Simulation summary

Cu3Au-type Pd3Mn; PBE; average DOS within approximately ±0.2 eV of the Fermi level 0.952 states/eV per atom; average electron speed at the Fermi level 3.427 10⁵ m/s; DOS spin polarization near EF -14.68 %; VRH shear modulus G 57.58 GPa; E_Hill 153.2 GPa; elastic stiffness coefficient c11 194.7 GPa
Nb2Se3S, sheet; revPBE; average DOS within approximately ±0.2 eV of the Fermi level 0.810 states/eV per atom
γ-titanium aluminide [P4/mmm, tetragonal]; rSCAN; average DOS within approximately ±0.2 eV of the Fermi level 0.806 states/eV per atom; average electron speed at the Fermi level 4.029 10⁵ m/s
YN [Fm-3m], on the lattice of LuN; PBEsol+SOC; average DOS within approximately ±0.2 eV of the Fermi level 0.029 states/eV per atom